When a neutral Hf vacancy defect (VHf) in trigonal As2 Hf1 Ni2 (space group P-3m1) (30-atom cell, from the pure elements) is calculated with HSE06 (remark: doubtful: it includes the strain energy of another functional's geometry), the defect formation energy is 3.9 eV.
We ran HSE06 on a neutral Te vacancy (site 1 of 2) in Rh2Te (space group P31m) (27-atom cell, Rh-rich) (remark: doubtful: it includes the strain energy of another functional's geometry) and found that its defect formation energy is 4.0 eV.
We ran r²SCAN on a neutral N vacancy defect (VN) in monoclinic As1 In3 N1 Sb1 (space group Cm) (36-atom cell, from the pure elements) and found that its defect formation energy is 0.2 eV.
We ran GGA-PBEsol on the (110) surface of pyrite-type MgTe2 (12.4 Å film) and found that its electron affinity is 3.9 eV.
When a neutral Cu vacancy defect (VCu) in rhombohedral Al4 Cu1 Ir2 (space group R-3m) (49-atom cell) is calculated with GGA-PBEsol, the density of states within about 0.4 eV of the Fermi level is 0.290 states/eV per atom.
We ran BEEF-vdW on cubic C1 Fe7 In1 N1 (space group F-43m) and found that its energy of formation is 0.1 eV/atom.
We ran r²SCAN on a neutral Ni vacancy defect (VNi) in trigonal Co1 Cu2 Ni1 (space group P3m1) (36-atom cell) and found that its density of states within about 0.4 eV of the Fermi level is 0.683 states/eV per atom, its spin polarisation near the Fermi level is -58.40 % and its largest spin moment on one atom is 2.009 μB.
When a thin film exposing the (110) face of Au1 Ca2 Pd1 (about 10 Å thick) is calculated with HSE12, the density of states within about 0.2 eV of the Fermi level is 0.306 states/eV per atom.